First-principles data

Crystal, Theory, Ideal work of separation (W_sep) [J m-2], Shortest film–substrate distance [Å], Interface dipole potential [eV]
HfSe3(001)/VS4(010), r2SCAN+rVV10, 0.236, 3.23, 0.388
P63mc ZnO(11-20) on I41/a SrMoO4(001), r2SCAN+rVV10, 1.31, 2.02, 0.357